Calculated properties

Compound  Space group  Theory  Result  observed
Cs2Co2O5  R-3m  r2SCAN+U  D_calc 4.51 g/cc; decomposition energy ΔE_d (compound minus competing phases) 126 meV atom⁻¹  -
rhodium orthovanadate (RhVO4)  Cm  r2SCAN meta-GGA  D_calc 5.94 g/cc; decomposition energy ΔE_d (compound minus competing phases) 23 meV atom⁻¹; cohesion energy 5.41 eV/atom  -
Sr2CuCoO4  P4_2/mcm  r2SCAN meta-GGA  D_calc 5.48 g/cc; decomposition energy ΔE_d (compound minus competing phases) 100 meV atom⁻¹; cohesion energy 4.92 eV/atom  -
Pb2FeOsO6  P-1  r2SCAN+U  D_calc 10.09 g/cc; decomposition energy ΔE_d (compound minus competing phases) 46 meV atom⁻¹  -
Y2NiGe3  P6/mmm  r2SCAN meta-GGA  D_calc 6.42 g/cc; decomposition energy ΔE_d (compound minus competing phases) 3 meV atom⁻¹; cohesion energy 4.91 eV/atom; Fermi-level density of states 0.33 per eV per atom  -
full-Heusler Ru2TiSn  -  DFT (PBE)  D_calc 9.82 g/cc; decomposition energy ΔE_d (compound minus competing phases) -112 meV atom⁻¹; cohesion energy 6.04 eV/atom; Fermi-level density of states 0.04 per eV per atom  -
CoCrVO5  C2/c  r2SCAN meta-GGA  D_calc 4.42 g/cc; cohesion energy 5.48 eV/atom  -
hexagonal lithium zinc antimonide  P6_3mc  r2SCAN+rVV10  D_calc 5.39 g/cc; decomposition energy ΔE_d (compound minus competing phases) -52 meV atom⁻¹; cohesion energy 2.47 eV/atom  density 5.222 g/cm³ (GaGeLi type)
BaYCu2O5  Cmcm  r2SCAN meta-GGA  D_calc 5.98 g/cc; decomposition energy ΔE_d (compound minus competing phases) 38 meV atom⁻¹; cohesion energy 5.24 eV/atom; Fermi-level density of states 0.26 per eV per atom  -
SiO2  C2/c  DFT (PBE)  D_calc 2.42 g/cc; decomposition energy ΔE_d (compound minus competing phases) 10 meV atom⁻¹; cohesion energy 6.38 eV/atom  SiO2 (amorphous, fused quartz): density 2200 kg/m³ (298 K); SiO2 (phase not stated): cohesive energy 6.43 eV per atom (heats of formation)
ordered Cs0.5Rb0.5Au  I-42d  DFT (PBE)  D_calc 3.84 g/cc; decomposition energy ΔE_d (compound minus competing phases) 105 meV atom⁻¹; cohesion energy 2.09 eV/atom  -
PdF2-type nickelous fluoride  -  r2SCAN+U  D_calc 5.27 g/cc; decomposition energy ΔE_d (compound minus competing phases) 41 meV atom⁻¹  NiF2 (tetragonal, P42/mnm): density 4.7 g/cm³